{"formula": "RaTa2N4", "sg": "Amm2", "xc": "r2SCAN", "E_form [eV/atom]": -1.2}
{"formula": "Nd3LuN4", "sg": "P4/mmm", "xc": "r2SCAN", "average volume per atom [Å³/atom]": 16}